With r2SCAN+rVV10, we obtain for the (0001) facet of Re a d-band centre of top-layer Re relative to the Fermi level of -0.39 eV.